Computed values

Calculations on amorphous C57H43 at 1.825 g/cm³ with r2SCAN+rVV10 (remark: a learned potential made the glass; this method failed its lab check; its conductivities tend to be low) yield a kAF (T = 300 K) of 0.970 W/mK and a thermal diffusivity κ/(ρc) at room temperature of 0.525 mm²/s.

With r2SCAN+rVV10, we obtain for amorphous C81H19 at 2.298 g/cm³ (remark: a learned potential made the glass; this method failed its lab check; its conductivities tend to be low) a kAF (T = 300 K) of 1.58 W/mK and a thermal diffusivity κ/(ρc) at room temperature of 0.859 mm²/s.

Calculations on amorphous silicon-boron-carbon-nitrogen (48 at.% Si, 17 at.% B, 24 at.% C and 11 at.% N, ρ = 2.307 g/cm³) with r2SCAN+rVV10 (remark: a learned potential made the glass; this method failed its lab check; its conductivities tend to be low) yield a kAF (T = 300 K) of 0.855 W/mK and a thermal diffusivity κ/(ρc) at room temperature of 0.471 mm²/s.

Calculations on amorphous tin zinc oxide (Sn0.58Zn0.42O1.58) with r2SCAN+rVV10 (remark: a learned potential made the glass; this method failed its lab check; its conductivities tend to be low) yield a kAF (T = 300 K) of 0.835 W/mK and a thermal diffusivity κ/(ρc) at room temperature of 0.321 mm²/s.

With r2SCAN+rVV10, we obtain for amorphous As16P5Se79 (remark: a learned potential made the glass; this method failed its lab check; its conductivities tend to be low) a kAF (T = 300 K) of 0.135 W/mK and a thermal diffusivity κ/(ρc) at room temperature of 0.103 mm²/s.

With r2SCAN+rVV10, we obtain for amorphous silicon-boron-nitrogen (79 at.% Si, 10 at.% B and 11 at.% N, ρ = 2.330 g/cm³) (remark: a learned potential made the glass; this method failed its lab check; its conductivities tend to be low) a kAF (T = 300 K) of 0.756 W/mK and a thermal diffusivity κ/(ρc) at room temperature of 0.431 mm²/s.

With r2SCAN+rVV10, we obtain for a-B–C (39 at.% B and 61 at.% C, ρ = 3.122 g/cm³) (remark: a learned potential made the glass; the glass is under strong stress; this method failed its lab check; its conductivities tend to be low) a kAF (T = 300 K) of 2.13 W/mK and a thermal diffusivity κ/(ρc) at room temperature of 0.857 mm²/s.

Calculations on amorphous Ta65Al35 oxide with r2SCAN+rVV10 (remark: a learned potential made the glass; this method failed its lab check; its conductivities tend to be low) yield a kAF (T = 300 K) of 0.729 W/mK and a thermal diffusivity κ/(ρc) at room temperature of 0.325 mm²/s.

Calculations on amorphous lanthanum aluminum oxide (Al/(La+Al) = 0.19) with r2SCAN+rVV10 (remark: a learned potential made the glass; this method failed its lab check; its conductivities tend to be low) yield a kAF (T = 300 K) of 0.726 W/mK and a thermal diffusivity κ/(ρc) at room temperature of 0.345 mm²/s.

With r2SCAN+rVV10, we obtain for amorphous silicon zirconium oxynitride (Si0.9Zr0.1O0.348N1.101) (remark: a learned potential made the glass; this method failed its lab check; its conductivities tend to be low) a kAF (T = 300 K) of 1.16 W/mK and a thermal diffusivity κ/(ρc) at room temperature of 0.561 mm²/s.

Calculations on amorphous Sb17Te51Se32 with r2SCAN+rVV10 (remark: a learned potential made the glass; this method failed its lab check; its conductivities tend to be low) yield a kAF (T = 300 K) of 0.156 W/mK and a thermal diffusivity κ/(ρc) at room temperature of 0.130 mm²/s.

With r2SCAN+rVV10, we obtain for a-HfSiOx (Hf:Si = 66:34) (remark: a learned potential made the glass; this method failed its lab check; its conductivities tend to be low) a kAF (T = 300 K) of 0.655 W/mK and a thermal diffusivity κ/(ρc) at room temperature of 0.291 mm²/s.

Calculations on a-TiBiOx (Ti:Bi = 90:10) with r2SCAN+rVV10 (remark: a learned potential made the glass; this method failed its lab check; its conductivities tend to be low) yield a kAF (T = 300 K) of 1.10 W/mK and a thermal diffusivity κ/(ρc) at room temperature of 0.424 mm²/s.

Calculations on amorphous hafnium lanthanum zirconium oxynitride (Hf0.51La0.37Zr0.12O0.797N0.679) with r2SCAN+rVV10 (remark: a learned potential made the glass; this method failed its lab check; its conductivities tend to be low) yield a kAF (T = 300 K) of 0.740 W/mK and a thermal diffusivity κ/(ρc) at room temperature of 0.337 mm²/s.

Calculations on a-Ti0.63Al0.2La0.17Ox with r2SCAN+rVV10 (remark: a learned potential made the glass; this method failed its lab check; its conductivities tend to be low) yield a kAF (T = 300 K) of 1.05 W/mK and a thermal diffusivity κ/(ρc) at room temperature of 0.418 mm²/s.

Calculations on amorphous aluminum barium strontium oxynitride (Al0.76Ba0.12Sr0.12O0.824N0.37) with r2SCAN+rVV10 (remark: a learned potential made the glass; this method failed its lab check; its conductivities tend to be low) yield a kAF (T = 300 K) of 0.877 W/mK and a thermal diffusivity κ/(ρc) at room temperature of 0.417 mm²/s.